formula  case  method  remark  result
Be/Zr co-substituted wurtzite GaN with cation-site fractions of 25% Be and 25% Zr  fully relaxed, one Ga24Be12Zr12N48 SQS, lowest unconstrained polarization switching pathway found for 48 f.u.  PBEsol  not checked against measurements  transition-state energy for polarization switching, relative to the initial polar state 61.7 meV per formula unit
Be/Hf co-substituted wurtzite GaN with cation-site fractions of 8.33% Be and 8.33% Hf  cell relaxed to zero stress, single Ga40Be4Hf4N48 SQS, all units switched together via the layered hexagonal phase  PBEsol  not checked against measurements  transition-state energy for polarization switching, relative to the initial polar state 348.2 meV per formula unit; energy of the switched state relative to the initial state, with the dopant sites unchanged -5.1 meV per formula unit; spontaneous polarization Ps (half the switched charge along c) 129.9 μC/cm2
ZrO2 (polar orthorhombic, Pca2_1) co-doped with La on 6.25% and Sc on 6.25% of cation sites, with charge-compensating vacancies on 3.12% of the O sublattice  fully relaxed, one Zr28La2Sc2O62 SQS, lowest unconstrained polarization switching pathway found for 32 f.u.  PBEsol  not checked against measurements; a more distorted form of the stress-free polar phase is lower; the saddle is unconfirmed  transition-state energy for polarization switching, relative to the initial polar state 9.9 meV per formula unit
O-deficient orthorhombic Pca2_1 ZrO2 with uncompensated vacancies on 1.56% of the O sites  (111) film, in-plane strain -2% (biaxial), Zr32O63 cell, uniform P → −P path via the tetragonal structure  LDA  not checked against measurements  transition-state energy for polarization switching, relative to the initial polar state 31.4 meV per formula unit; energy of the switched state relative to the initial state, with the dopant sites unchanged -1.6 meV per formula unit; spontaneous polarization Ps (half the switched charge along c) 61.8 μC/cm2
Mg/Si co-substituted wurtzite AlN with cation-site fractions of 8.33% Mg and 8.33% Si  uniform switching path through layered-hexagonal, (0001) film, ε_biax = 0%, one quasirandom Al40Mg4Si4N48 cell  r2SCAN+rVV10  not checked against measurements  transition-state energy for polarization switching, relative to the initial polar state 420.5 meV per formula unit; energy of the switched state relative to the initial state, with the dopant sites unchanged 2.1 meV per formula unit; spontaneous polarization Ps (half the switched charge along c) 135.2 μC/cm2
wurtzite GaN with Mg on 8.33% of the cation sites and Ta on 4.17% of the cation sites  stress-free, one quasi-random Ga42Mg4Ta2N48 cell, lowest unconstrained path found for polarization reversal in 48 formula units  r2SCAN+rVV10  not checked against measurements  transition-state energy for polarization switching, relative to the initial polar state 111.0 meV per formula unit
polar Pca2₁ phase of Hf0.5Zr0.5O2 with 3.12 cat.% Sr and compensating vacancies on 1.56% of O sites  (001)-oriented film at 0% biaxial strain, single Zr16Hf15SrO63 special quasirandom structure, lowest unconstrained polarization-switching path found for 32 formula units  PBEsol  not checked against measurements  transition-state energy for polarization switching, relative to the initial polar state 32.0 meV per formula unit
wurtzite Zn0.67Mg0.33O doped with Zr (4.17% of cation sites), charge-compensated by cation vacancies (4.17% of cation sites)  cell relaxed to zero stress, single Zn28Mg16Zr2O48 SQS, all units switched together via the layered hexagonal phase  HSE06 on r2SCAN+rVV10 geometries  not checked against measurements  transition-state energy for polarization switching, relative to the initial polar state 29.0 meV per formula unit
cation-codoped polar orthorhombic ZrO2 containing Y (6.25% of cation sites) and W (3.12% of cation sites)  at zero stress, one Zr29Y2WO64 SQS realization, spatially uniform switching, roles of polar and spacer layers exchanged  HSE06 on r2SCAN+rVV10 geometries  not checked against measurements  transition-state energy for polarization switching, relative to the initial polar state 29.6 meV per formula unit
Hf0.5Zr0.5O2 in the polar orthorhombic Pca2_1 structure with La replacing 6.25% of the cations and O vacancies on 1.56% (compensating) and 3.12% (uncompensated) of the O sites  0 GPa, one Hf15Zr15La2O61 quasirandom supercell, spatially uniform +P to −P switching, tetragonal pathway  LDA  not checked against measurements; the tetragonal structure is distorted  transition-state energy for polarization switching, relative to the initial polar state 57.4 meV per formula unit; energy of the switched state relative to the initial state, with the dopant sites unchanged 47.3 meV per formula unit; spontaneous polarization Ps (half the switched charge along c) 46.6 μC/cm2
Y-substituted wurtzite AlN (33.3% cation-site substitution)  (0001)-oriented film at +1% biaxial strain, single Al32Y16N48 special quasirandom structure, lowest unconstrained polarization-switching path found for 48 formula units  HSE06 on r2SCAN+rVV10 geometries  not checked against measurements  transition-state energy for polarization switching, relative to the initial polar state 24.3 meV per formula unit
cation-codoped polar orthorhombic Hf0.5Zr0.5O2 containing Zn (6.25% of cation sites) and W (6.25% of cation sites)  unstressed, one Hf14Zr14Zn2W2O64 SQS, uniform polarization inversion, SA-type oxygen displacement across the cation planes, Pbcm structure on the path  HSE06 on r2SCAN+rVV10 geometries  not checked against measurements  transition-state energy for polarization switching, relative to the initial polar state 160.0 meV per formula unit